Ti3Rh4Au [R-3m], neutral Au vacancy, 32-atom cell, from the pure elements | HSE (remark: doubtful: it includes the strain energy of another functional's geometry) | E_form 1.67 eV
Ca5Se4Te [I4/m, No. 87], neutral Ca vacancy defect (next to 4 Se and 2 Te), 30-atom host supercell, chemical potentials taken from the elemental phases | r²SCAN | E_form 6.65 eV
Pb2Cd2SnSe5 [C2/m, No. 12], neutral H interstitial, 30-atom host supercell, chemical potentials taken from the elemental phases | vdW-DF3-opt2 (remark: doubtful: it includes the strain energy of another functional's geometry) | E_form 1.34 eV
Ca5InSi2 [Fmmm, No. 69], neutral Si interstitial, 32-atom host supercell, chemical potentials taken from the elemental phases | GGA-PBEsol | E_form 0.36 eV
Ca2Pt3Sb [R-3m, No. 166], neutral Ca-on-Sb antisite, 24-atom host supercell, chemical potentials taken from the elemental phases | GGA-PBEsol | E_form 1.30 eV
Ti4As3 [I-43d, No. 220], neutral Ti interstitial, supercell size: 28 atoms, chemical potential limit: As-rich | PET-OMat-S (machine-learned potential) | E_form 4.78 eV
Mg2CdZn5O8 [P3m1, No. 156], neutral Cd vacancy defect, 64-atom host supercell, chemical potentials taken from the elemental phases | vdW-DF-cx (remark: doubtful: it includes the strain energy of another functional's geometry) | E_form 3.86 eV
Pb7Bi4Se13 [P-1, No. 2], neutral Se vacancy defect (site 7 of 7), 48-atom host supercell, chemical potentials taken from the elemental phases | HSE (remark: doubtful: it includes the strain energy of another functional's geometry) | E_form 1.77 eV
BaRhO6I [P312, No. 149], neutral Rh interstitial, 27-atom host supercell, chemical potentials taken from the elemental phases | GGA-PBEsol | E_form 2.86 eV
Ga5Al3N6As2 [P3m1, No. 156], neutral N vacancy defect (site 3 of 6), 48-atom host supercell, chemical potentials taken from the elemental phases | LDA (remark: doubtful: it includes the strain energy of another functional's geometry) | E_form 1.39 eV
In3AlN2P2 [Amm2, No. 38], neutral Al vacancy defect, 32-atom host supercell, chemical potentials taken from the elemental phases | r2SCAN+D3(BJ) | E_form 3.86 eV
Y6PdBi2 [P31m], neutral Bi vacancy, 27-atom cell, from the pure elements | r²SCAN | E_form 3.60 eV
Hf2Ta3Mo3C8 [P1], neutral Mo-on-Ta antisite (site 2 of 3), 32-atom cell, from the pure elements | r2SCAN+D3(BJ)-ATM | E_form 1.64 eV
Ti5NbC2N4 [P3m1], neutral N vacancy (site 1 of 4), 48-atom cell, from the pure elements | r2SCAN+D3(BJ)-ATM | E_form 2.38 eV
ZrPtSe2Te2 [P3m1], neutral Zr vacancy (next to 3 Se and 3 Te), 36-atom cell, from the pure elements | r2SCAN+rVV10 | E_form 5.39 eV
TaCo6Al5 [Cmmm], neutral Co vacancy (8-fold site), 36-atom cell, from the pure elements | r²SCAN (remark: doubtful: it includes the strain energy of another functional's geometry) | E_form 1.43 eV
Ca3La3Pd4 [C2, No. 5], neutral La-on-Pd antisite (site 3 of 3), 30-atom host supercell, chemical potentials taken from the elemental phases | GGA-PBEsol | E_form 2.78 eV
CrIr2 [P-62m], neutral Ir-on-Cr antisite (site 2 of 2), 27-atom cell, Cr-rich | HSE (remark: doubtful: it includes the strain energy of another functional's geometry) | E_form -0.99 eV
V12Pt3As [Pmmm, No. 47], neutral Pt-on-vanadium antisite (site 2 of 5), 32-atom host supercell, chemical potentials taken from the elemental phases | MACE-MPA-0 (machine-learned potential) | E_form 0.11 eV
Pd3Au7 [C2/m, No. 12], neutral Pd vacancy defect (next to 10 Au and 2 Pd), supercell size: 30 atoms, chemical potential limit: Au-rich | r2SCAN+SOC (remark: doubtful: it includes the strain energy of another functional's geometry) | E_form 0.63 eV
Sr2HgP2 [Cmc21], neutral Sr vacancy (9-fold site), 30-atom cell, from the pure elements | HSE (remark: doubtful: it includes the strain energy of another functional's geometry) | E_form 5.00 eV
Nb5B2As [Fmmm, No. 69], neutral Nb vacancy defect (14-fold site), 32-atom host supercell, chemical potentials taken from the elemental phases | HSE (remark: doubtful: it includes the strain energy of another functional's geometry) | E_form 3.71 eV
LuSBr [Pmmn], neutral H interstitial, 24-atom cell, from the pure elements | PET-OMat-S+D3(BJ) (machine-learned potential) | E_form 1.56 eV
Mg7Zn [P-6m2, No. 187], neutral Mg-on-Zn antisite, supercell size: 48 atoms, chemical potential limit: Zn-rich | LDA (remark: doubtful: it includes the strain energy of another functional's geometry) | E_form -0.26 eV
Ti5Ru8Al3 [P2/m], neutral Ti vacancy (next to 8 Ru), 32-atom cell, from the pure elements | PET-OMat-S (machine-learned potential) | E_form 4.75 eV
HfTi3C2 [P-3m1, No. 164], neutral Hf vacancy defect, 36-atom host supercell, chemical potentials taken from the elemental phases | r²SCAN | E_form 4.79 eV
Ba3Mg4Zn4 [I-42m, No. 121], neutral Zn vacancy defect, 33-atom host supercell, chemical potentials taken from the elemental phases | MS0 (remark: doubtful: it includes the strain energy of another functional's geometry) | E_form 0.40 eV
Ga8PAs4Sb3 [Cm, No. 8], neutral As vacancy defect (site 4 of 4), 32-atom host supercell, chemical potentials taken from the elemental phases | LDA (remark: doubtful: it includes the strain energy of another functional's geometry) | E_form 2.98 eV
BaRhPtIn2 [P4/nmm, No. 129], neutral Ba vacancy defect, 30-atom host supercell, chemical potentials taken from the elemental phases | HSE (remark: doubtful: it includes the strain energy of another functional's geometry) | E_form 3.62 eV
MgSc2Sn [P4/mmm], neutral Sc-on-Sn antisite, 32-atom cell, from the pure elements | r2SCAN+D3(BJ) | E_form 2.75 eV
NbRuGe [P-6m2, No. 187], neutral Ru-on-Ge antisite, 36-atom host supercell, chemical potentials taken from the elemental phases | r2SCAN+D3(BJ)-ATM (remark: doubtful) | E_form 1.95 eV
Sr2MgIn7 [P-4m2], neutral Sr interstitial, 40-atom cell, from the pure elements | r²SCAN | E_form 1.97 eV